Calculated properties

Crystal; Symmetry; Case; Method; Result
Al₃GaN₂P₂; P3m1; (11-20) surface plane, 7.0 Å film; DFT-PBEsol; CBM depth below vacuum 3.94 eV
PbZn2CdSSe3; Pmm2; -; hybrid DFT (HSE06); "theoretical density 5.475 g/cm3; mean nearest-neighbour (NN) spacing 2.524 angstrom; lattice parameter a 4.164 angstrom; cell length b 8.555 angstrom; unit cell dimension c 6.124 angstrom; avg. distance from Cd to its 4 NNs 2.614 angstrom"